At the DFT (r2SCAN) level, the (110) surface of TiBe12 in I4/mmm shows a work function of 4.83 eV.

At the DFT (PBEsol) level, ThAl<sub>3</sub> (20-21) in P6<sub>3</sub>/mmc, hexagonal shows a work function of 4.03 eV.

At the DFT (r2SCAN) level, the (221) surface of Ti2TaGe2 in P4/mbm shows a work function of 4.25 eV.

According to DFT (r2SCAN), Sc<sub>2</sub>PdAg (111) in Fm-3m, cubic has a work function of 3.25 eV.

At the r²SCAN+rVV10 level, LaSnBi (112) in P4/nmm, tetragonal shows a work function of 3.87 eV.

At the r²SCAN+rVV10 level, the (011) surface of Sr3Cu4Ge4 in Immm shows a work function of 2.53 eV.

According to DFT (r2SCAN), Ti<sub>4</sub>As<sub>3</sub> (100) in I-43d, cubic has a work function of 4.17 eV.

At the DFT (r2SCAN) level, HfZrC (110) in Imma, orthorhombic shows a work function of 3.60 eV.

According to r²SCAN+rVV10, CsCl-type MgRh (110) in Pm-3m, cubic has a work function of 4.40 eV.

According to DFT (r2SCAN), DyTaN<sub>2</sub> (012) in Pnma, orthorhombic has a work function of 2.80 eV.

According to DFT (r2SCAN), the (0001) surface of Hf5ZnSb3 in P63/mcm has a work function of 3.46 eV.

At the DFT (r2SCAN) level, GdNi<sub>3</sub>AlB (11-22) in P6/mmm, hexagonal shows a work function of 3.83 eV.

According to DFT (r2SCAN), Sc<sub>3</sub>AgGa<sub>2</sub> (11-20) in P-3m1, trigonal has a work function of 3.96 eV.

At the DFT (r2SCAN) level, Mo<sub>2</sub>Co<sub>3</sub>Si (10-12) in P6<sub>3</sub>/mmc, hexagonal shows a work function of 4.33 eV.

At the DFT (r2SCAN) level, Ba<sub>2</sub>Ca<sub>2</sub>Al<sub>15</sub> (01-12) in R-3m, rhombohedral shows a work function of 3.28 eV.

At the DFT (r2SCAN) level, MgNi<sub>2</sub>Sb (11-20) in P6<sub>3</sub>/mmc, hexagonal (no spin) shows a work function of 4.51 eV.